{"compound": "In2AlAs3", "space_group": "Cc", "system": "(010) surface, 19.2 Å film", "method": "DFT-PBE", "E_surf [J m⁻²]": 0.56}